Simulation summary

| compound | system | functional | remark | isotropic ¹⁹⁹Hg hyperfine coupling a [MHz] | axial ¹⁹⁹Hg hyperfine coupling b (A∥ = a + 2b) [MHz] |
|---|---|---|---|---|---|
| MgO | Hg-on-Mg substitution, charge -1, spin 1/2, about Oh symmetry, nucleus: Hg with 6 O at 2.36 Å, part of the defect and with the most spin | HSE06 | the isotropic part lacks core polarization | 25292 | 0.00 |